First-principles data

Calculations on Ga$_4$InP$_5$ (Imm2) (on the lattice of InGa4As5) with DFT-HSE06 yield a calculated VBM–CBM gap of 1.43 eV.
With GW (G0W0@PBEsol), we obtain for Au$_2$Pd$_2$Mo (P$\bar{3}$m1) a calculated VBM–CBM gap of 0.00 eV.